r2SCAN predicts that one impact of a neutral 25 eV Kr atom on Si(100)-(2×1), with one Cl on each dimer atom (incident along the normal, aimed at a point 0.1 Å from the highest Si atom, on a line that passes 0.75 Å from Cl 1.9 Å above the top and 0.10 Å from Si at the top, slab at 0 K) (remark: not checked against measurements; one trajectory, not a mean) has a lasting energy change (of the relaxed slab and whatever left it, at rest, over the untouched slab and the free projectile) of 5.13 eV.